DFT results

According to RPBE, Si at the Σ11 (332)[11̄0] symmetric tilt grain boundary in fcc Al (0.89 solute atoms per nm²) (remark: the same calculation in r2SCAN missed its lab check) has a ΔE_seg of the lowest-energy segregation site vs. the most stable bulk Al site (negative = favourable) of -0.24 eV.
At the DFT-PBEsol level, Mg diffusing along the Al(111)/TiN(111) CSL interface (Ti termination) (matched at 13:12 surface cells, rotated by 16.1°, TiN strained by -1.7% and -1.7%) (remark: the same calculation in r2SCAN missed its lab check; an idealized interface) shows a segregation energy, E_seg, with respect to the most stable bulk site in Al (negative for attraction) of -0.17 eV.